PdAg3 (space group P63/mmc) / M11-L / calculated band gap: 0.00 eV